| Crystal | Space group | System | Functional | Result |
|---|---|---|---|---|
| PSBr | Ama2 | - | the Bethe-Salpeter equation (on r2SCAN's bands) | binding energy of the lowest singlet exciton by the Bethe-Salpeter equation 0.547 eV; height of the first bright exciton above the lowest singlet 0.000 meV; total oscillator strength of the first bright exciton 1.33 per nm³; best-polarised oscillator strength of the first bright exciton 4.0 per nm³; height of the lowest singlet exciton above the lowest triplet 419.9 meV |
| rhombohedral Li$_{2}$CN$_{2}$ | R$\bar{3}$m | gap: HSE06 | the Bethe-Salpeter equation (on r2SCAN's bands) | binding energy of the lowest singlet exciton by the Bethe-Salpeter equation 1.686 eV; height of the first bright exciton above the lowest singlet 1332 meV; height of the lowest singlet exciton above the lowest triplet 814.7 meV |
| trigonal Ba$_{2}$NiTiO$_{6}$ | P$\bar{3}$m1 | - | the Bethe-Salpeter equation (on r2SCAN's bands) | binding energy of the lowest singlet exciton by the Bethe-Salpeter equation 1.429 eV; separation of the lowest singlet from the first that isn't dark 659 meV; height of the lowest singlet exciton above the lowest triplet 487.6 meV |
| tetragonal Li$_{2}$ZnO$_{2}$ | P4$_{2}$/nmc | - | the Bethe-Salpeter equation (on r2SCAN's bands) | binding energy of the lowest singlet exciton by the Bethe-Salpeter equation 0.496 eV; height of the first bright exciton above the lowest singlet 0.000 meV; total oscillator strength of the first bright exciton 2.46 per nm³; height of the lowest singlet exciton above the lowest triplet 107.2 meV |
| K3HTe | Pm-3m | - | the Bethe-Salpeter equation (on r2SCAN's bands) | binding energy of the lowest singlet exciton by the Bethe-Salpeter equation 0.768 eV; height of the first bright exciton above the lowest singlet 0.000 meV; total oscillator strength of the first bright exciton 10.94 per nm³; height of the lowest singlet exciton above the lowest triplet 325.7 meV |
| cotunnite-type SnCl2 | Pnma | - | the Bethe-Salpeter equation (on r2SCAN's bands) | binding energy of the lowest singlet exciton by the Bethe-Salpeter equation 0.334 eV; height of the first bright exciton above the lowest singlet 0.000 meV; total oscillator strength of the first bright exciton 0.29 per nm³; best-polarised oscillator strength of the first bright exciton 0.9 per nm³; height of the lowest singlet exciton above the lowest triplet 276.0 meV |
| Zn2H2(BF4)F | Cm | - | the Bethe-Salpeter equation (on r2SCAN's bands) | binding energy of the lowest singlet exciton by the Bethe-Salpeter equation 1.772 eV; height of the first bright exciton above the lowest singlet 0.000 meV; separation of the lowest singlet from the first that isn't dark 0.000 meV; total oscillator strength of the first bright exciton 5.96 per nm³; best-polarised oscillator strength of the first bright exciton 17.9 per nm³; height of the lowest singlet exciton above the lowest triplet 415.0 meV |
| orthorhombic MgInCl$_{3}$ | Cmcm | - | the Bethe-Salpeter equation (on r2SCAN's bands) | binding energy of the lowest singlet exciton by the Bethe-Salpeter equation 0.713 eV; height of the first bright exciton above the lowest singlet 53 meV; separation of the lowest singlet from the first that isn't dark 53 meV; total oscillator strength of the first bright exciton 2.99 per nm³; best-polarised oscillator strength of the first bright exciton 9.0 per nm³; height of the lowest singlet exciton above the lowest triplet 659.2 meV |
| Sb2O2(SO4) | C2/c | - | the Bethe-Salpeter equation (on r2SCAN's bands) | binding energy of the lowest singlet exciton by the Bethe-Salpeter equation 0.783 eV; height of the first bright exciton above the lowest singlet 0.000 meV; separation of the lowest singlet from the first that isn't dark 0.000 meV; total oscillator strength of the first bright exciton 4.25 per nm³; best-polarised oscillator strength of the first bright exciton 12.8 per nm³; height of the lowest singlet exciton above the lowest triplet 582.5 meV |
| monoclinic CaGaF$_{5}$ | C2/c | - | the Bethe-Salpeter equation (on r2SCAN's bands) | binding energy of the lowest singlet exciton by the Bethe-Salpeter equation 1.804 eV; height of the first bright exciton above the lowest singlet 362 meV; total oscillator strength of the first bright exciton 1.00 per nm³; best-polarised oscillator strength of the first bright exciton 3.0 per nm³; height of the lowest singlet exciton above the lowest triplet 193.1 meV |
| K2Mg2H3F3 | R-3m | - | the Bethe-Salpeter equation (on r2SCAN's bands) | binding energy of the lowest singlet exciton by the Bethe-Salpeter equation 1.046 eV; height of the first bright exciton above the lowest singlet 0.000 meV; total oscillator strength of the first bright exciton 10.74 per nm³; best-polarised oscillator strength of the first bright exciton 16.1 per nm³; height of the lowest singlet exciton above the lowest triplet 590.4 meV |
| Si(OH)F3 | P-1 | gap: G0W0 | the Bethe-Salpeter equation (on r2SCAN's bands) | binding energy of the lowest singlet exciton by the Bethe-Salpeter equation 1.415 eV; height of the first bright exciton above the lowest singlet 397 meV; separation of the lowest singlet from the first that isn't dark 397 meV; total oscillator strength of the first bright exciton 0.95 per nm³; best-polarised oscillator strength of the first bright exciton 2.8 per nm³; height of the lowest singlet exciton above the lowest triplet 343.3 meV |
| clinocervantite (SbO$_{2}$) | - | - | the Bethe-Salpeter equation (on r2SCAN's bands) | binding energy of the lowest singlet exciton by the Bethe-Salpeter equation 0.339 eV; separation of the lowest singlet from the first that isn't dark 0.000 meV |
| hexagonal AcAgO$_{2}$ | P6$_{3}$/mmc | gap: G0W0 | the Bethe-Salpeter equation (on r2SCAN's bands) | binding energy of the lowest singlet exciton by the Bethe-Salpeter equation 0.587 eV; height of the first bright exciton above the lowest singlet 360 meV; separation of the lowest singlet from the first that isn't dark 360 meV |
| triclinic In$_{2}$(BF$_{4}$)F | P$\bar{1}$ | gap: G0W0 | the Bethe-Salpeter equation (on r2SCAN's bands) | binding energy of the lowest singlet exciton by the Bethe-Salpeter equation 0.800 eV; height of the first bright exciton above the lowest singlet 0.000 meV; separation of the lowest singlet from the first that isn't dark 0.000 meV; total oscillator strength of the first bright exciton 2.41 per nm³; best-polarised oscillator strength of the first bright exciton 7.2 per nm³; height of the lowest singlet exciton above the lowest triplet 715.2 meV |
| trigonal CsInSiF$_{6}$ | P3m1 | - | the Bethe-Salpeter equation (on r2SCAN's bands) | binding energy of the lowest singlet exciton by the Bethe-Salpeter equation 1.669 eV; height of the first bright exciton above the lowest singlet 0.000 meV; separation of the lowest singlet from the first that isn't dark 0.000 meV; total oscillator strength of the first bright exciton 4.46 per nm³; best-polarised oscillator strength of the first bright exciton 13.4 per nm³; height of the lowest singlet exciton above the lowest triplet 1979.0 meV |
| monoclinic LiGe$_{2}$SbO$_{6}$ | C2/c | - | the Bethe-Salpeter equation (on r2SCAN's bands) | binding energy of the lowest singlet exciton by the Bethe-Salpeter equation 0.517 eV; height of the first bright exciton above the lowest singlet 10 meV; separation of the lowest singlet from the first that isn't dark 10 meV; total oscillator strength of the first bright exciton 1.11 per nm³; best-polarised oscillator strength of the first bright exciton 3.3 per nm³; height of the lowest singlet exciton above the lowest triplet 476.2 meV |
| Sb(OH)2Br | Fmm2 | - | the Bethe-Salpeter equation (on r2SCAN's bands) | binding energy of the lowest singlet exciton by the Bethe-Salpeter equation 1.150 eV; height of the first bright exciton above the lowest singlet 0.000 meV; separation of the lowest singlet from the first that isn't dark 0.000 meV; total oscillator strength of the first bright exciton 10.72 per nm³; best-polarised oscillator strength of the first bright exciton 32.2 per nm³; height of the lowest singlet exciton above the lowest triplet 302.9 meV |
| RbNa(BH4)2 | R-3m | - | the Bethe-Salpeter equation (on r2SCAN's bands) | binding energy of the lowest singlet exciton by the Bethe-Salpeter equation 1.462 eV; height of the first bright exciton above the lowest singlet 242 meV; total oscillator strength of the first bright exciton 0.27 per nm³; best-polarised oscillator strength of the first bright exciton 0.4 per nm³ |
| orthorhombic WO$_{2}$Br$_{2}$ | Fmm2 | - | the Bethe-Salpeter equation (on r2SCAN's bands) | binding energy of the lowest singlet exciton by the Bethe-Salpeter equation 0.598 eV; height of the first bright exciton above the lowest singlet 372 meV; total oscillator strength of the first bright exciton 0.12 per nm³; best-polarised oscillator strength of the first bright exciton 0.4 per nm³; height of the lowest singlet exciton above the lowest triplet 313.2 meV |
| trigonal BaAl$_{4}$O$_{7}$ | P$\bar{3}$1c | gap: G0W0 | the Bethe-Salpeter equation (on r2SCAN's bands) | binding energy of the lowest singlet exciton by the Bethe-Salpeter equation 0.605 eV; height of the first bright exciton above the lowest singlet 0.000 meV; separation of the lowest singlet from the first that isn't dark 0.000 meV; total oscillator strength of the first bright exciton 0.33 per nm³; best-polarised oscillator strength of the first bright exciton 0.5 per nm³; height of the lowest singlet exciton above the lowest triplet 77.5 meV |
| tetragonal LiTaO$_{2}$F$_{2}$ | I$\bar{4}$m2 | gap: G0W0 | the Bethe-Salpeter equation (on r2SCAN's bands) | binding energy of the lowest singlet exciton by the Bethe-Salpeter equation 0.878 eV; height of the first bright exciton above the lowest singlet 0.000 meV; total oscillator strength of the first bright exciton 5.53 per nm³; best-polarised oscillator strength of the first bright exciton 8.3 per nm³; height of the lowest singlet exciton above the lowest triplet 99.4 meV |
| cubic RbKCl$_{2}$ | Fm$\bar{3}$m | - | the Bethe-Salpeter equation (on r2SCAN's bands) | binding energy of the lowest singlet exciton by the Bethe-Salpeter equation 0.867 eV; height of the first bright exciton above the lowest singlet 0.000 meV; separation of the lowest singlet from the first that isn't dark 0.000 meV; total oscillator strength of the first bright exciton 11.34 per nm³; best-polarised oscillator strength of the first bright exciton 11.3 per nm³; height of the lowest singlet exciton above the lowest triplet 163.3 meV |
| Cd(NH3)2Br2 | Cmm2 | - | the Bethe-Salpeter equation (on r2SCAN's bands) | binding energy of the lowest singlet exciton by the Bethe-Salpeter equation 0.475 eV; height of the first bright exciton above the lowest singlet 107 meV; separation of the lowest singlet from the first that isn't dark 107 meV; total oscillator strength of the first bright exciton 0.73 per nm³; best-polarised oscillator strength of the first bright exciton 2.2 per nm³; height of the lowest singlet exciton above the lowest triplet 289.6 meV |
| NbOCl2 | C2 | - | the Bethe-Salpeter equation (on r2SCAN's bands) | binding energy of the lowest singlet exciton by the Bethe-Salpeter equation 0.851 eV; height of the lowest singlet exciton above the lowest triplet 301.1 meV |
| rhombohedral NaUO$_{3}$F | R3m | - | the Bethe-Salpeter equation (on r2SCAN's bands) | binding energy of the lowest singlet exciton by the Bethe-Salpeter equation 1.607 eV; height of the first bright exciton above the lowest singlet 136 meV; total oscillator strength of the first bright exciton 0.98 per nm³; height of the lowest singlet exciton above the lowest triplet 623.5 meV |
| monoclinic Sn(NH$_{3}$)Br$_{2}$ | Cm | - | the Bethe-Salpeter equation (on r2SCAN's bands) | binding energy of the lowest singlet exciton by the Bethe-Salpeter equation 0.523 eV; height of the first bright exciton above the lowest singlet 0.000 meV; total oscillator strength of the first bright exciton 5.31 per nm³; best-polarised oscillator strength of the first bright exciton 15.9 per nm³; height of the lowest singlet exciton above the lowest triplet 569.3 meV |
| monoclinic Ba$_{2}$PbO$_{3}$ | Cm | - | the Bethe-Salpeter equation (on r2SCAN's bands) | binding energy of the lowest singlet exciton by the Bethe-Salpeter equation 0.563 eV; height of the first bright exciton above the lowest singlet 0.000 meV; total oscillator strength of the first bright exciton 1.77 per nm³; best-polarised oscillator strength of the first bright exciton 5.3 per nm³; height of the lowest singlet exciton above the lowest triplet 256.8 meV |
| trigonal Sc$_{2}$Br$_{3}$Cl$_{3}$ | P31m | - | the Bethe-Salpeter equation (on r2SCAN's bands) | binding energy of the lowest singlet exciton by the Bethe-Salpeter equation 1.343 eV; height of the first bright exciton above the lowest singlet 96 meV; total oscillator strength of the first bright exciton 1.94 per nm³; height of the lowest singlet exciton above the lowest triplet 54.3 meV |
| PbFCl-type BaHBr | - | - | the Bethe-Salpeter equation (on r2SCAN's bands) | binding energy of the lowest singlet exciton by the Bethe-Salpeter equation 0.406 eV |
| cubic perovskite CsPbF$_{3}$ | - | - | the Bethe-Salpeter equation (on r2SCAN's bands) | binding energy of the lowest singlet exciton by the Bethe-Salpeter equation 0.419 eV; height of the first bright exciton above the lowest singlet 0.000 meV; total oscillator strength of the first bright exciton 2.44 per nm³; best-polarised oscillator strength of the first bright exciton 2.4 per nm³; height of the lowest singlet exciton above the lowest triplet 174.9 meV |
| Na2Ca(SO4)2 | C2/c | gap: G0W0 | the Bethe-Salpeter equation (on r2SCAN's bands) | binding energy of the lowest singlet exciton by the Bethe-Salpeter equation 1.282 eV; height of the first bright exciton above the lowest singlet 102 meV; separation of the lowest singlet from the first that isn't dark 11 meV; total oscillator strength of the first bright exciton 0.15 per nm³; best-polarised oscillator strength of the first bright exciton 0.4 per nm³; height of the lowest singlet exciton above the lowest triplet 205.4 meV |